Compound & Symmetry & Case & Theory & Result \\
\hline
MoNiP$_2$(0001) & P6$_3$/mmc & top layer Ni, then P and, on the other side, top layer P, then Mo & r²SCAN & mean specific surface energy 1.97 J/m2; half the trace of the mean surface stress tensor (tensile positive) 3.0 N/m \\
Sr2Pt4Ga3Al & P-4m2 & (101) surface, ending in half a plane of Sr over PtAl and, on the other side, ending in half a plane of Sr over PtGa & r²SCAN & mean specific surface energy 1.09 J/m2; half the trace of the mean surface stress tensor (tensile positive) 1.4 N/m \\
Y$_8$Si$_{11}$(013) & Imm2 & top layer Si, then Y and, on the other side, top layer Y, then Si and Si & r²SCAN & mean specific surface energy 1.27 J/m2; half the trace of the mean surface stress tensor (tensile positive) 1.1 N/m \\
YPt$_2$B(0001) & P6$_2$22 & top layer YPt$_2$, then B and, on the other side, top layer B, then YPt$_2$ & r²SCAN & mean specific surface energy 1.86 J/m2; half the trace of the mean surface stress tensor (tensile positive) 0.7 N/m \\
Co4Si & I4/m & (101) surface, ending in Co over Co, Co and Si and, on the other side, ending in Co over Si & r²SCAN & mean specific surface energy 2.42 J/m2; half the trace of the mean surface stress tensor (tensile positive) 1.8 N/m \\
C15 HoIr$_2$(111) & - & top layer Ir, then Ho and, on the other side, top layer Ho, then 3 Ir & r²SCAN & mean specific surface energy 2.25 J/m2; half the trace of the mean surface stress tensor (tensile positive) 3.3 N/m \\
BaSi$_7$P$_{10}$(01$\bar{1}$) & P1 & top layer P, then Si and P and, on the other side, top layer P, then Si & r²SCAN & mean specific surface energy 0.78 J/m2; offset of the empty surface band minimum below the bulk CBM 0.28 eV; half the trace of the mean surface stress tensor (tensile positive) 0.4 N/m \\
Sr$_2$Pd$_2$Al(100) & Fdd2 & top layer half a plane of Al, then Sr & r²SCAN & mean specific surface energy 0.84 J/m2; half the trace of the mean surface stress tensor (tensile positive) 0.9 N/m \\
τ-manganese aluminum(001) & P4/mmm & top layer Mn, then Al and, on the other side, top layer Al, then Mn & r²SCAN & mean specific surface energy 2.02 J/m2; half the trace of the mean surface stress tensor (tensile positive) 0.1 N/m \\
YFeRh$_4$Ga$_2$(100) & P4/mmm & top layer FeRh$_2$Ga, then YRh$_2$Ga and, on the other side, top layer YRh$_2$Ga, then FeRh$_2$Ga & r²SCAN & mean specific surface energy 1.74 J/m2; half the trace of the mean surface stress tensor (tensile positive) 4.0 N/m \\
(210)-oriented CuMg3O4 surface & Pm-3m, no. 221 & CuMgO2 termination above Mg2O2 and, on the other side, Mg2O2 termination above CuMgO2 & r²SCAN & mean specific surface energy 1.66 J/m2; half the trace of the mean surface stress tensor (tensile positive) 1.9 N/m \\
Ba3Sr3As2P4 & P-62m & (10-11) surface, ending in half a plane of Sr over Ba & r2SCAN+rVV10 & mean specific surface energy 0.80 J/m2; energy of occupied surface states above the valence band maximum 0.43 eV; half the trace of the mean surface stress tensor (tensile positive) 0.3 N/m \\
CoPd$_3$Cu$_2$(100) & P4/mmm & top layer CoCu$_2$, then 3 Pd and, on the other side, top layer 3 Pd, then CoCu$_2$ & r²SCAN & mean specific surface energy 1.81 J/m2; half the trace of the mean surface stress tensor (tensile positive) 1.4 N/m \\
LaSb$_5$O$_{12}$(01$\bar{1}$2) & R$\bar{3}$m & top layer 2 O, then LaSb and, on the other side, top layer SbO$_3$, then O & r²SCAN & mean specific surface energy 1.01 J/m2; energy of occupied surface states above the valence band maximum 1.01 eV; offset of the empty surface band minimum below the bulk CBM 0.40 eV; half the trace of the mean surface stress tensor (tensile positive) -0.2 N/m \\
SrYPd$_4$In$_2$(10$\bar{1}$0) & P$\bar{6}$m2 & top layer half a plane of In, then SrPd$_2$ and, on the other side, top layer half a plane of In, then YPd$_2$ & r²SCAN & mean specific surface energy 1.16 J/m2; half the trace of the mean surface stress tensor (tensile positive) 0.9 N/m \\
TiRuP & P-62m & (10-10) surface, ending in TiRuP over Ru and, on the other side, ending in Ru over P & r²SCAN & mean specific surface energy 2.24 J/m2; half the trace of the mean surface stress tensor (tensile positive) 4.1 N/m \\
Ca$_3$Ni$_7$B$_2$(01$\bar{1}$2) & R$\bar{3}$m & top layer half a plane of Ni, then CaNi and, on the other side, top layer half a plane of Ni, then Ca & r²SCAN & mean specific surface energy 1.69 J/m2; half the trace of the mean surface stress tensor (tensile positive) 1.4 N/m \\
CeRhSi3 & I4mm & (101) surface, ending in Si over Si and Rh and, on the other side, ending in Ce over Si & r²SCAN & mean specific surface energy 1.52 J/m2; half the trace of the mean surface stress tensor (tensile positive) 1.2 N/m \\
EuIrAl$_4$Si$_2$(100) & P4/mmm & top layer EuIrAl$_2$, then Al$_2$Si$_2$ and, on the other side, top layer Al$_2$Si$_2$, then EuIrAl$_2$ & r²SCAN & mean specific surface energy 1.25 J/m2; half the trace of the mean surface stress tensor (tensile positive) 2.1 N/m \\
Ba$_2$Ru$_7$O$_{18}$(001) & P$\bar{1}$ & top layer O, then Ru and, on the other side, top layer O, then Ba & r²SCAN & mean specific surface energy 0.97 J/m2; half the trace of the mean surface stress tensor (tensile positive) 0.0 N/m \\
Cu$_2$ZnGeTe$_3$S(10$\bar{1}$) & Cm & top layer Ge, then Cu$_2$Zn and, on the other side, top layer Te$_2$S, then Te & r2SCAN+rVV10 & mean specific surface energy 0.52 J/m2; half the trace of the mean surface stress tensor (tensile positive) 0.4 N/m \\
Ba2CaRuO6 & Fm-3m & (111) surface, ending in Ba over 3 O and, on the other side, ending in Ca over Ba & r²SCAN & mean specific surface energy 1.16 J/m2; half the trace of the mean surface stress tensor (tensile positive) 1.0 N/m \\
langasite-type Sr$_3$Al$_3$NbSi$_2$O$_{14}$(11$\bar{2}$0) & - & top layer 2 Sr, then 2 O and, on the other side, top layer Al, then 2 O & r²SCAN & mean specific surface energy 1.63 J/m2; half the trace of the mean surface stress tensor (tensile positive) -0.2 N/m \\
antiperovskite Sr3PbO & Pm-3m & (111) surface, ending in O over Sr3Pb and, on the other side, ending in Sr3Pb over O & r2SCAN+rVV10 & mean specific surface energy 1.15 J/m2; half the trace of the mean surface stress tensor (tensile positive) -0.3 N/m \\